| Compound | Symmetry | Case | Method | Remark | Result |
|---|---|---|---|---|---|
| Al2SeSCl2 | Pm | +2.4% uniaxial strain along [010] | G0W0+BSE | - | median of the energy distribution of optical transitions 8.647 eV |
| Ga4TeSeS2 | - | sheet, +1.5% uniaxial strain along a shortest lattice vector, other dimensions held | DFT-PBEsol | - | electron effective mass 0.21 mₑ |
| monoclinic C₄H₁₀N₄O₂ | P2₁/c, no. 14 | +5.4% shear strain between [010] and [001] | r2SCAN+rVV10 | - | calculated bandgap energy 4.61 eV |
| Mn5Rh | P4/mmm | - | DFT-PBEsol | - | C13 160.6 GPa; C33 245.8 GPa; C44 126.3 GPa; largest local spin magnetic moment μ_spin 2.729 Bohr magnetons; Poisson's ratio (Voigt–Reuss–Hill average) 0.327; polycrystalline longitudinal sound velocity 5.686 km/s |
| monoclinic SnAg₂SbBi₂ | Cm, no. 8 | - | rev-vdW-DF2 | - | density of states within about 0.2 eV of the Fermi energy 0.367 states/eV per atom |
| monoclinic Al₃GaN₂Sb₂ | Pm, no. 6 | - | rev-vdW-DF2 | - | formation enthalpy -0.39 eV/atom |
| orthorhombic InGa₆As₅Bi₂ | Imm2, no. 44 | +0.75% biaxial strain in the (001) plane | DFT-PBEsol | - | density of states within about 0.4 eV of the Fermi energy 0.099 states/eV per atom; strain-induced change in total energy 0.631 meV atom⁻¹; mean in-plane stress σ_∥ (positive = tensile) 0.573 GPa |
| monoclinic C₁₀H₁₀Br₄ | P2₁/c, no. 14 | at 2 GPa | r2SCAN+D3(BJ) | - | distance from bromine to the furthest atom in its first coordination sphere 1.990 Å; volume change -10.17 % |
| Sn2TiS6 | P-31m | - | PBEsol+SOC | - | calculated bandgap energy 0.00 eV |
| orthorhombic SnMgPAs | I2₁2₁2₁, no. 24 | - | DFT-PBEsol | - | calculated minimum vertical band gap 0.864 eV |
| rhombohedral SnGeSc₄Se₈ | R3m, no. 160 | - | DFT-PBEsol | - | orientationally averaged effective hole mass (harmonic average) 0.743 mₑ |
| Zn2MnO3 | P-3m1 | - | DFT-PBEsol | - | formation enthalpy -1.31 eV/atom |
| monoclinic C₈H₁₈N₂Te₄ | C2/m, no. 12 | - | r2SCAN+D3(BJ) | - | electron effective mass 1.23 mₑ |
| K2TeBr4I2 | C2/m | -3% biaxial strain in the (010) plane | DFT-HSE06 | - | calculated minimum vertical band gap 2.711 eV; orientationally averaged effective hole mass (harmonic average) 1.173 mₑ; strain-induced change in total energy 2.945 meV atom⁻¹; mean in-plane stress σ_∥ (positive = tensile) -0.480 GPa |
| orthorhombic CoIr₂Fe | Pmmn, no. 59 | +1% biaxial strain in the (001) plane | SevenNet-0 (machine-learned potential) | - | mean atomic volume 12.9 Å³ per atom |
| C5H10CdN4O4S2 | P212121 | at 4 GPa | r2SCAN+D3(BJ) | doubtful | orientationally averaged effective hole mass (harmonic average) 3.611 mₑ |
| Ru3Ge | Pm-3m | - | DFT-r2SCAN | - | θ_D from elastic constants 156.3 K |
| KNp2S6 | Immm | - | HISS | - | net spin moment 0.78 μB/atom |
| L12-ordered CuAu₃ | - | - | DFT-HSE06 | - | Poisson's ratio (Voigt–Reuss–Hill average) 0.392; polycrystalline longitudinal sound velocity 3.337 km/s; polycrystalline shear wave velocity 1.405 km/s; θ_D from elastic constants 186.6 K |
| monoclinic ZnCa₂O₂I₂ | C2/m, no. 12 | - | DFT-PBEsol | - | extinction coefficient at 193 nm 1.890 |
| Na2RuBr6 | R-3 | - | revTPSS | - | net spin moment 0.22 μB/atom |
| Au3Ag4 | Immm | - | DFT-PBEsol | - | mean atomic volume 16.7 Å³ per atom |
| tetragonal Fe₂BaSe₄ | I4/m, no. 87 | +1.5% biaxial strain in the (001) plane | DFT (LDA) | not the ground state; doubtful | mean atomic volume 21.7 Å³ per atom |
| orthorhombic Cu₂PdSi | Amm2, no. 38 | - | DFT-r2SCAN | - | formation enthalpy -0.19 eV/atom |
| monoclinic Pb₇SnSe₄Te₄ | Pm, no. 6 | -1.6% biaxial strain in the (010) plane | rev-vdW-DF2 | - | strain-induced change in total energy 4.553 meV atom⁻¹; mean in-plane stress σ_∥ (positive = tensile) -1.465 GPa |
| orthorhombic NaLaBaS₃ | Cmcm, no. 63 | - | DFT-r2SCAN | - | mean atomic volume 27.4 Å³ per atom |
| orthorhombic Sn₂PbCaTe₄ | Imma, no. 74 | Imma order with 46% unlike pairs | DFT-PBEsol | - | mean atomic volume 32.0 Å³ per atom |
| triclinic C₂₄H₁₂B₂N₄S₄ | P1̄, no. 2 | at 2 GPa | r2SCAN+D3(BJ) | - | distance from carbon to the furthest atom in its first coordination sphere 1.430 Å; volume change -11.30 % |
| monoclinic Pb₂SiS₄ | P2₁/m, no. 11 | - | GLLB-SC | doubtful | orientationally averaged effective hole mass (harmonic average) 0.696 mₑ |
| ZrGaAl2 | I4/mmm | - | MS1 | doubtful: it includes the strain energy of another functional's geometry | formation enthalpy -0.54 eV/atom |
| Ge6S2SeTe3 | C2/m | - | r2SCAN0 | doubtful | calculated bandgap energy 1.14 eV |
| orthorhombic Co₆Ge₅Al | Cmmm, no. 65 | - | r2SCAN+rVV10 | - | calculated bandgap energy 0.00 eV |